DFT results

Formula	Symmetry	System	Functional	Remark	Result
trigonal RuZrHfN3	P-3m1, no. 164	-	PBEsol	doubtful: it includes the strain energy of another functional's geometry	formation enthalpy -1.25 eV/atom
monoclinic Ga3AlSc2N6	Cm, no. 8	at p = 3 GPa	PBE	-	a 9.536 angstrom; b-axis lattice constant 4.395 angstrom; c-axis lattice parameter 6.075 angstrom; calculated density 5.651 g cm⁻³; mean NN distance 2.085 angstrom; smallest first-neighbour distance of nitrogen 2.038 angstrom
tetragonal Zr2CaBaO6	I-42m, no. 121	-	PBEsol	-	CBM effective mass 0.98 mₑ
tetragonal VTi2AlO8	I-4, no. 82	-	PBE	-	harmonic average of the effective mass of holes over crystal directions 2.108 mₑ